Simulation summary

At the DFT-PBEsol level, Al3Ga3PN5 [P1] shows a lattice parameter along the a axis of 5.614 Å, a cell length b of 5.627 Å and a c of 5.640 Å.
According to HSE06@PBE, the (010) surface of indium gallium aluminum nitride (InGaAl2N4) [Cm, no. 8] (film thickness 8.1 Å) has a calculated direct band gap of 2.617 eV.
According to rev-vdW-DF2, Cd at the Ag position in rhenium silver chloride (ReAg2Cl6) [R-3, no. 148] (25% Cd doping) has a lattice parameter along the a axis of 6.499 Å, a c of 16.85 Å, a ⟨d⟩ from the doped site to its 3 NNs of 2.587 Å and a relative variation of the volume per atom of 0.298 %.
At the GLLB-SC level, the (010) surface of AlB2N3 [Cm] (5.3 Å film) shows a calculated direct band gap of 5.596 eV.
At the DFT-PBEsol level, RhNiAl2 [P4/mmm] shows a DOS within ~0.2 eV of EF of 0.442 states/eV per atom and an average vF of 4.484 10⁵ m/s.
At the DFT-r2SCAN level, the Ni-Ag-In compound Ni2AgIn [P-6m2, no. 187] shows a DOS within ~0.4 eV of EF of 0.702 states/eV per atom.
At the DFT-PBEsol level, F at the N position (next to 6 Ti) in hafnium titanium nitride (HfTi2N3) [P-3m1, no. 164] (1 out of 12) shows a substitution energy of -0.10 eV.
At the WC level, the (110) surface of lithium copper germanide (Li2CuGe) [F-43m, no. 216] (film thickness 8.5 Å) (remark: doubtful: it includes the strain energy of another functional's geometry) shows a surface formation energy of 1.00 J m-2.